DFT results

DFT-PBEsol run on Co10 Cu1 Ni1 (P3m1) finished: elastic constant C13 = 124.3 GPa, elastic constant C33 = 446.8 GPa, elastic constant C44 = 96.59 GPa, largest spin moment on one atom = 1.676 μB, Poisson's ratio (Hill average) = 0.292
DFT-PBEsol run on Al4 In1 P3 Sb2 (R3m) finished: elastic constant C13 = 36.43 GPa, elastic constant C33 = 130.9 GPa, elastic constant C44 = 29.24 GPa, Poisson's ratio (Hill average) = 0.279, Vickers hardness (empirical estimate) = 5.167 GPa, longitudinal speed of sound in a polycrystal = 5.452 km/s
DFT-PBEsol run on Fe5 Pd2 Pt3 (P4/mmm) finished: elastic constant C13 = 162.0 GPa, elastic constant C33 = 323.6 GPa, elastic constant C44 = 126.1 GPa, largest spin moment on one atom = 2.919 μB, Poisson's ratio (Hill average) = 0.294, longitudinal speed of sound in a polycrystal = 5.165 km/s
DFT-PBEsol run on Ag1 Al2 Au1 O4 (P-6m2) finished: elastic constant C13 = 89.81 GPa, elastic constant C33 = 502.9 GPa, elastic constant C44 = 26.35 GPa, Poisson's ratio (Hill average) = 0.331
DFT-PBEsol run on Cu1 Pt2 Zn1 (I4/mmm) finished: elastic constant C13 = 193.2 GPa, elastic constant C33 = 228.6 GPa, elastic constant C44 = 101.1 GPa, Poisson's ratio (Hill average) = 0.355, longitudinal speed of sound in a polycrystal = 4.389 km/s, transverse speed of sound in a polycrystal = 2.080 km/s
DFT-PBEsol run on Al2 Ba1 Zn1 (R-3m) finished: elastic constant C13 = 22.92 GPa, elastic constant C33 = 64.01 GPa, elastic constant C44 = 28.36 GPa, Poisson's ratio (Hill average) = 0.237, longitudinal speed of sound in a polycrystal = 4.319 km/s, transverse speed of sound in a polycrystal = 2.536 km/s
DFT-r2SCAN run on Fe13 Ir3 (P4/mmm) finished: elastic constant C13 = 160.1 GPa, elastic constant C33 = 303.2 GPa, elastic constant C44 = 122.0 GPa, largest spin moment on one atom = 2.985 μB, Poisson's ratio (Hill average) = 0.303, longitudinal speed of sound in a polycrystal = 5.515 km/s
DFT-PBEsol run on Cd6Se5Te (P31m) finished: elastic constant C13 = 36.34 GPa, elastic constant C33 = 81.73 GPa, elastic constant C44 = 12.74 GPa, Poisson's ratio (Hill average) = 0.366, longitudinal speed of sound in a polycrystal = 3.510 km/s, transverse speed of sound in a polycrystal = 1.613 km/s
DFT-PBEsol run on Co5Pt3Ni6 (P3m1) finished: elastic constant C13 = 148.1 GPa, elastic constant C33 = 396.4 GPa, elastic constant C44 = 73.96 GPa, largest spin moment on one atom = 1.841 μB, Poisson's ratio (Hill average) = 0.317
DFT-PBEsol run on Ni1 Po1 (P6_3/mmc) finished: elastic constant C13 = 79.01 GPa, elastic constant C33 = 149.7 GPa, elastic constant C44 = 40.42 GPa, Poisson's ratio (Hill average) = 0.341, longitudinal speed of sound in a polycrystal = 3.699 km/s, transverse speed of sound in a polycrystal = 1.816 km/s
DFT-PBEsol run on In2 Pd1 Zr1 (P4/mmm) finished: elastic constant C13 = 105.0 GPa, elastic constant C33 = 145.7 GPa, elastic constant C44 = 78.07 GPa, Poisson's ratio (Hill average) = 0.325, longitudinal speed of sound in a polycrystal = 4.432 km/s, transverse speed of sound in a polycrystal = 2.258 km/s
GAM run on Al2 As1 Sb1 (I-42d) finished: elastic constant C13 = 35.23 GPa, elastic constant C33 = 84.78 GPa, elastic constant C44 = 43.63 GPa, Poisson's ratio (Hill average) = 0.225, Vickers hardness (empirical estimate) = 5.274 GPa
DFT-PBEsol run on Rh1 Sc2 Zn1 (P4/mmm) finished: elastic constant C13 = 87.56 GPa, elastic constant C33 = 132.7 GPa, elastic constant C44 = 58.87 GPa, Poisson's ratio (Hill average) = 0.321, longitudinal speed of sound in a polycrystal = 5.159 km/s, transverse speed of sound in a polycrystal = 2.651 km/s
SG4 run on Be1 Os1 Si1 (I4mm) finished: elastic constant C13 = 125.1 GPa, elastic constant C33 = 587.7 GPa, elastic constant C44 = 223.8 GPa, Poisson's ratio (Hill average) = 0.189, longitudinal speed of sound in a polycrystal = 6.907 km/s, transverse speed of sound in a polycrystal = 4.279 km/s
DFT-PBEsol run on Fe1 Mn4 Ta5 (P4/mmm) finished: elastic constant C13 = 148.8 GPa, elastic constant C33 = 474.1 GPa, elastic constant C44 = 82.85 GPa, largest spin moment on one atom = 0.793 μB, Poisson's ratio (Hill average) = 0.314, longitudinal speed of sound in a polycrystal = 5.330 km/s
rVV10 run on Ge3 Sn2 Te5 (R3m) finished: elastic constant C13 = 21.36 GPa, elastic constant C33 = 36.94 GPa, elastic constant C44 = 21.25 GPa, Poisson's ratio (Hill average) = 0.253
DFT-PBEsol run on Al1 Ta2 W1 (P4/mmm) finished: elastic constant C13 = 153.6 GPa, elastic constant C33 = 311.7 GPa, elastic constant C44 = 111.8 GPa, Poisson's ratio (Hill average) = 0.308, longitudinal speed of sound in a polycrystal = 4.786 km/s, transverse speed of sound in a polycrystal = 2.522 km/s
DFT-PBEsol run on ScMnGe (P4/nmm) finished: elastic constant C13 = 71.77 GPa, elastic constant C33 = 210.2 GPa, elastic constant C44 = 63.75 GPa, largest spin moment on one atom = 2.129 μB, Poisson's ratio (Hill average) = 0.265, longitudinal speed of sound in a polycrystal = 5.871 km/s
DFT-PBEsol run on Fe3 Sc1 (R-3m) finished: elastic constant C13 = 114.5 GPa, elastic constant C33 = 316.6 GPa, elastic constant C44 = 71.74 GPa, largest spin moment on one atom = 1.794 μB, Poisson's ratio (Hill average) = 0.293
DFT-PBEsol run on Br1 Sb1 Sr2 (I4_1/amd) finished: elastic constant C13 = 9.71 GPa, elastic constant C33 = 40.28 GPa, elastic constant C44 = 12.07 GPa, Poisson's ratio (Hill average) = 0.238, longitudinal speed of sound in a polycrystal = 3.365 km/s, transverse speed of sound in a polycrystal = 1.974 km/s
DFT-PBEsol run on Sr3Mg2Cu2As4 (P-3m1) finished: elastic constant C13 = 28.85 GPa, elastic constant C33 = 89.85 GPa, elastic constant C44 = 40.96 GPa, Poisson's ratio (Hill average) = 0.210
DFT-PBEsol run on Fe3Ga2 (R-3m) finished: elastic constant C13 = 54.91 GPa, elastic constant C33 = 245.2 GPa, elastic constant C44 = 25.07 GPa, largest spin moment on one atom = 1.910 μB, Poisson's ratio (Hill average) = 0.402, longitudinal speed of sound in a polycrystal = 4.818 km/s
DFT-PBEsol run on VWAl (P3m1) finished: elastic constant C13 = 106.8 GPa, elastic constant C33 = 403.5 GPa, elastic constant C44 = 77.19 GPa, Poisson's ratio (Hill average) = 0.310, longitudinal speed of sound in a polycrystal = 5.730 km/s, transverse speed of sound in a polycrystal = 3.008 km/s
DFT-PBEsol run on Ge1 Hg1 Se1 (P3m1) finished: elastic constant C13 = 26.37 GPa, elastic constant C33 = 40.23 GPa, elastic constant C44 = 15.84 GPa, Poisson's ratio (Hill average) = 0.326, longitudinal speed of sound in a polycrystal = 2.429 km/s, transverse speed of sound in a polycrystal = 1.235 km/s
DFT-PBEsol run on Cl6 Cs1 Re1 (R-3) finished: elastic constant C13 = 5.45 GPa, elastic constant C33 = 25.31 GPa, elastic constant C44 = 3.87 GPa, largest spin moment on one atom = 1.248 μB, Poisson's ratio (Hill average) = 0.308, longitudinal speed of sound in a polycrystal = 2.060 km/s
DFT-r2SCAN run on Co2 Fe1 Ni2 (R-3m) finished: elastic constant C13 = 112.5 GPa, elastic constant C33 = 411.2 GPa, elastic constant C44 = 70.71 GPa, largest spin moment on one atom = 2.879 μB, Poisson's ratio (Hill average) = 0.310, longitudinal speed of sound in a polycrystal = 6.128 km/s
DFT-PBEsol run on Au4 Ti3 (I4/mmm) finished: elastic constant C13 = 134.1 GPa, elastic constant C33 = 258.7 GPa, elastic constant C44 = 89.89 GPa, largest spin moment on one atom = 0.232 μB, Poisson's ratio (Hill average) = 0.340
DFT-PBEsol run on C1 Ga1 Hf2 (R-3m) finished: elastic constant C13 = 76.54 GPa, elastic constant C33 = 251.0 GPa, elastic constant C44 = 94.73 GPa, Poisson's ratio (Hill average) = 0.222, longitudinal speed of sound in a polycrystal = 4.938 km/s, transverse speed of sound in a polycrystal = 2.952 km/s
DFT-PBEsol run on Ba1 Bi2 Li4 (R-3m) finished: elastic constant C13 = 9.15 GPa, elastic constant C33 = 59.97 GPa, elastic constant C44 = 16.07 GPa, Poisson's ratio (Hill average) = 0.192, longitudinal speed of sound in a polycrystal = 3.221 km/s, transverse speed of sound in a polycrystal = 1.990 km/s
DFT-PBEsol run on Au1 In1 La1 Pd1 (R3m) finished: elastic constant C13 = 59.32 GPa, elastic constant C33 = 86.33 GPa, elastic constant C44 = 31.33 GPa, Poisson's ratio (Hill average) = 0.347, longitudinal speed of sound in a polycrystal = 3.372 km/s, transverse speed of sound in a polycrystal = 1.631 km/s
DFT-PBEsol run on In1 Ir2 Zr1 (I4/mmm) finished: elastic constant C13 = 175.4 GPa, elastic constant C33 = 327.5 GPa, elastic constant C44 = 109.6 GPa, Poisson's ratio (Hill average) = 0.308, longitudinal speed of sound in a polycrystal = 4.842 km/s, transverse speed of sound in a polycrystal = 2.551 km/s
DFT-PBEsol run on ZnTa2O6 (P42/mnm) finished: elastic constant C13 = 151.1 GPa, elastic constant C33 = 379.8 GPa, elastic constant C44 = 78.28 GPa, Poisson's ratio (Hill average) = 0.314